When TiCr₂Al₅ in I4/mmm is calculated with r2SCAN meta-GGA (remark: metallic, and in good metals electrons carry most of the heat), the Pugh's ratio B/G is 1.39, the speed of longitudinal sound waves is 7.33 km s⁻¹, the transverse acoustic velocity is 4.44 km s⁻¹, the Debye velocity is 4.91 km s⁻¹, the Debye temperature (ΘD) is 592 K and the minimum phonon thermal conductivity is 1.5 W/(m·K).
When SnTaS4 in C2/m is calculated with r2SCAN+rVV10 (remark: metallic, and in good metals electrons carry most of the heat), the Pugh's ratio B/G is 1.45, the speed of longitudinal sound waves is 3.60 km s⁻¹, the transverse acoustic velocity is 2.16 km s⁻¹, the Debye velocity is 2.39 km s⁻¹, the Debye temperature (ΘD) is 254 K and the minimum phonon thermal conductivity is 0.56 W/(m·K).
When Sr2CaAg2Al7 in R-3m is calculated with r2SCAN meta-GGA (remark: metallic, and in good metals electrons carry most of the heat), the Pugh's ratio B/G is 1.56, the speed of longitudinal sound waves is 5.39 km s⁻¹, the transverse acoustic velocity is 3.17 km s⁻¹, the Debye velocity is 3.51 km s⁻¹, the Debye temperature (ΘD) is 376 K and the minimum phonon thermal conductivity is 0.85 W/(m·K).
We ran r2SCAN meta-GGA on CrNi₆Rh in Fmmm (remark: metallic, and in good metals electrons carry most of the heat) and found that its Pugh's ratio B/G is 2.00, its speed of longitudinal sound waves is 5.97 km s⁻¹, its transverse acoustic velocity is 3.27 km s⁻¹, its Debye velocity is 3.65 km s⁻¹, its Debye temperature (ΘD) is 484 K and its minimum phonon thermal conductivity is 1.4 W/(m·K).
We ran r2SCAN+rVV10 on Sn₂SeS₃ in Pm and found that its Pugh's ratio B/G is 1.58, its speed of longitudinal sound waves is 3.64 km s⁻¹, its transverse acoustic velocity is 2.13 km s⁻¹, its Debye velocity is 2.37 km s⁻¹, its Debye temperature (ΘD) is 244 K and its minimum phonon thermal conductivity is 0.53 W/(m·K).
We ran r2SCAN meta-GGA on Ca₂Pt₂Sn in C2/c (remark: metallic, and in good metals electrons carry most of the heat) and found that its Pugh's ratio B/G is 2.35, its speed of longitudinal sound waves is 3.82 km s⁻¹, its transverse acoustic velocity is 1.99 km s⁻¹, its Debye velocity is 2.22 km s⁻¹, its Debye temperature (ΘD) is 234 K and its minimum phonon thermal conductivity is 0.54 W/(m·K).
We ran r2SCAN meta-GGA on Pd5Ag2Sb in I4/mmm (remark: metallic, and in good metals electrons carry most of the heat) and found that its Pugh's ratio B/G is 3.67, its speed of longitudinal sound waves is 4.25 km s⁻¹, its transverse acoustic velocity is 1.90 km s⁻¹, its Debye velocity is 2.14 km s⁻¹, its Debye temperature (ΘD) is 253 K and its minimum phonon thermal conductivity is 0.70 W/(m·K).
When PrSbO4 in P21/c is calculated with r2SCAN meta-GGA, the Pugh's ratio B/G is 3.76, the speed of longitudinal sound waves is 5.60 km s⁻¹, the transverse acoustic velocity is 2.48 km s⁻¹, the Debye velocity is 2.80 km s⁻¹, the Debye temperature (ΘD) is 350 K and the minimum phonon thermal conductivity is 1.0 W/(m·K).
We ran r2SCAN meta-GGA on MgPdAl3 in Pnma (remark: metallic, and in good metals electrons carry most of the heat) and found that its Pugh's ratio B/G is 2.72, its speed of longitudinal sound waves is 5.67 km s⁻¹, its transverse acoustic velocity is 2.82 km s⁻¹, its Debye velocity is 3.16 km s⁻¹, its Debye temperature (ΘD) is 362 K and its minimum phonon thermal conductivity is 0.93 W/(m·K).
We ran r2SCAN meta-GGA on V4Fe3Ru2 in P-3m1 (remark: metallic, and in good metals electrons carry most of the heat) and found that its Pugh's ratio B/G is 2.21, its speed of longitudinal sound waves is 6.20 km s⁻¹, its transverse acoustic velocity is 3.29 km s⁻¹, its Debye velocity is 3.68 km s⁻¹, its Debye temperature (ΘD) is 468 K and its minimum phonon thermal conductivity is 1.3 W/(m·K).
We ran r2SCAN+rVV10 on C₂H₁₀Cl₂N₂ in P2₁/c and found that its Pugh's ratio B/G is 2.52, its speed of longitudinal sound waves is 4.68 km s⁻¹, its transverse acoustic velocity is 2.39 km s⁻¹, its Debye velocity is 2.67 km s⁻¹, its Debye temperature (ΘD) is 381 K and its minimum phonon thermal conductivity is 1.2 W/(m·K).
We ran r2SCAN meta-GGA on SrScPd₂Al₄ in Amm2 (remark: metallic, and in good metals electrons carry most of the heat) and found that its Pugh's ratio B/G is 1.94, its speed of longitudinal sound waves is 5.01 km s⁻¹, its transverse acoustic velocity is 2.77 km s⁻¹, its Debye velocity is 3.08 km s⁻¹, its Debye temperature (ΘD) is 342 K and its minimum phonon thermal conductivity is 0.81 W/(m·K).
We ran r2SCAN meta-GGA on Ca4YIn5 in P4/mmm (remark: metallic, and in good metals electrons carry most of the heat) and found that its Pugh's ratio B/G is 1.74, its speed of longitudinal sound waves is 3.87 km s⁻¹, its transverse acoustic velocity is 2.21 km s⁻¹, its Debye velocity is 2.45 km s⁻¹, its Debye temperature (ΘD) is 241 K and its minimum phonon thermal conductivity is 0.50 W/(m·K).
When V4Ir2CN in P-3m1 is calculated with r2SCAN meta-GGA (remark: metallic, and in good metals electrons carry most of the heat), the Pugh's ratio B/G is 1.81, the speed of longitudinal sound waves is 6.78 km s⁻¹, the transverse acoustic velocity is 3.82 km s⁻¹, the Debye velocity is 4.25 km s⁻¹, the Debye temperature (ΘD) is 565 K and the minimum phonon thermal conductivity is 1.6 W/(m·K).
When Ti₂TaAlC₂ in P6₃/mmc is calculated with r2SCAN meta-GGA (remark: metallic, and in good metals electrons carry most of the heat), the Pugh's ratio B/G is 1.35, the speed of longitudinal sound waves is 7.16 km s⁻¹, the transverse acoustic velocity is 4.37 km s⁻¹, the Debye velocity is 4.83 km s⁻¹, the Debye temperature (ΘD) is 612 K and the minimum phonon thermal conductivity is 1.6 W/(m·K).
We ran r2SCAN meta-GGA on BaTi₂As₂O in P4/mmm (remark: metallic, and in good metals electrons carry most of the heat) and found that its Pugh's ratio B/G is 1.93, its speed of longitudinal sound waves is 4.98 km s⁻¹, its transverse acoustic velocity is 2.76 km s⁻¹, its Debye velocity is 3.07 km s⁻¹, its Debye temperature (ΘD) is 336 K and its minimum phonon thermal conductivity is 0.79 W/(m·K).